[r2SCAN on HSE06 geometries] cubic diamond (C), substitutional magnesium, charge -1, spin 1/2, about C3v symmetry, nucleus: C with 3 C at 1.48 to 1.49 Å and 1 Mg at 1.88 Å, with the most spin (remark: in a test radical the isotropic part was over 25% off the all-electron value): isotropic ¹³C hyperfine coupling constant = 101 MHz, axial component b of the carbon-13 hyperfine tensor (A∥ = a + 2b) = 62.5 MHz
[DD-PBE0 on HSE06 geometries] 4H-SiC [P63mc], tungsten incorporated on the silicon sublattice, 4H polytype, charge +1, spin 1/2, on the quasi-cubic site of Si, about Cs symmetry, nucleus: C with 3 Si at 1.89 to 1.91 Å and 1 W at 2.01 Å, 2.01 Å from the atom with the most spin: isotropic ¹³C hyperfine coupling constant = -15.0 MHz, axial component b of the carbon-13 hyperfine tensor (A∥ = a + 2b) = 1.77 MHz, Voronoi spin population of the atom = 0.029 electrons